crystal; space group; case; method; result; lab value
MgCo6Ge6; P6/mmm; +3% biaxial strain in the (0001) plane, other dimensions held; GGA-PBEsol; "mean NN distance 2.437 Å; minimum first-shell distance around Ge 2.414 Å; longest Ge–neighbour distance in the first coordination sphere 2.656 Å"; -
GaAs (gallium monoarsenide); -; [110], [001] shear strain component = +6.75%; GGA-PBEsol; calculated band-gap energy 0.16 eV; unstrained GaAs (sphalerite, F-43m): band gap 1.43 eV (at Γ)
ordered SnGe0.5Si1.5N4; Pm; -; PET-OMat-S (machine-learned potential); "G_VRH 60.99 GPa; modulus of elasticity (Hill average) 157.9 GPa; ν_VRH 0.295; empirical Vickers hardness estimate 9.209 GPa; longitudinal acoustic velocity (polycrystalline average) 6.681 km s⁻¹; polycrystalline transverse sound velocity 3.605 km s⁻¹"; -
anatase-type ZrO2; I41/amd; +3% uniaxial strain along [001]; GGA-PBEsol; "a-axis length 3.962 Å; length of lattice vector c 10.98 Å; crystallographic density D_x 4.749 g cm⁻³; mean NN distance 2.061 Å; minimum first-shell distance around Zr 2.061 Å; longest Zr–neighbour distance in the first coordination sphere 2.176 Å"; unstrained ZrO2 (phase not stated): density 6.1 g/cm³ (structural zirconia ceramic)